Calculated properties

In experiments on CdI2 (P63mc), the density is 5.67 g/cm³ and a = 4.24, c = 13.67 Å (Cd(OH)Cl type (C27)). When 4H-CdI2 (space group P63mc) is calculated with PBE+D3(BJ), the density is 5.727 g/cm3, the average nearest-neighbor distance is 2.998 Å, the a-axis lattice constant is 4.240 Å, the c lattice constant is 13.64 Å and the mean bond length between the I site and its 3 nearest neighbours is 2.998 Å.

When InGa3P4 (space group Cm, monoclinic) is calculated with PBEsol, the density is 4.351 g/cm3, the average nearest-neighbor distance is 2.376 Å, the a-axis lattice constant is 14.56 Å, the lattice parameter b is 3.907 Å, the c lattice constant is 6.781 Å and the β (conventional cell) is 117.6 degrees.

We ran PBEsol on Nb2SnGeO8 (space group Cmm2, orthorhombic) and found that its density is 5.825 g/cm3, its average nearest-neighbor distance is 1.996 Å, its a-axis lattice constant is 6.653 Å, its lattice parameter b is 6.769 Å, its c lattice constant is 6.395 Å and its mean bond length between the Nb site and its 6 nearest neighbours is 2.003 Å.

We ran PBEsol on Ba2PbHfO6 (space group Fm-3m) and found that its density is 8.435 g/cm3, its average nearest-neighbor distance is 2.247 Å, its a-axis lattice constant is 8.414 Å and its mean bond length between the Hf site and its 6 nearest neighbours is 2.053 Å.